Simulation summary

compound, symmetry, functional, result
AlSbI6, C2/c, r2SCAN+rVV10, formation enthalpy -0.52 eV per atom
Heusler Co2NbAl, Fm-3m, DFT-LDA, mean atomic volume 12.4 Å3/atom